Computed values

| formula | case | theory | remark | result |
|---|---|---|---|---|
| 4H-carborundum | Cᵢ–Hᵢ complex, M_tot = 0 μ_B at q = +1, M_tot = 1 μ_B at q = 0 | HISS | this method missed its lab check | (+/0) CTL above the VBM 1.54 eV; (+/0) CTL below the CBM 2.14 eV |
| LiNbO3-type lithium metatantalate | Si_Li | HSE | a less sure level; may be too deep; the host's gap is unsure | (3+/2+) CTL below the CBM 0.42 eV |